First-principles data

Crystal & System & Functional & Remark & Ground-state spin multiplicity \\
\hline
gaseous Co(NH2)2(CO)3 & - & ωB97M-V//ωB97X-D3(BJ) & - & 2 \\
gaseous Zr(NEt2)2 & name: bis(diethylamido)zirconium & ωB97M-V//ωB97X-D3(BJ) & a ground state's spin is unsure; spin-contaminated & 1 \\
gaseous Mo(cod)(CO)4 & cod: 1,5-cyclooctadiene & ωB97M-V//PBE0-D3(BJ) & - & 1 \\
gaseous TiOBr⁻ & anion of: bromooxotitanium & ωB97M-V//ωB97X-D3(BJ) & - & 3 \\
gaseous Co(OH) & name: hydroxocobalt & ωB97M-V//ωB97X-D3(BJ) & spin-contaminated & 3 \\
gaseous HfMe3⁺ & cation of: trimethylhafnium & ωB97M-V//ωB97X-D3(BJ) & - & 1 \\
gaseous CH2I⁻ & anion of: iodomethyl radical & ωB97M-V//ωB97X-D3(BJ) & - & 1 \\
gaseous NbI3⁺ & cation of: niobium triiodide & ωB97M-V//ωB97X-D3(BJ) & - & 2 \\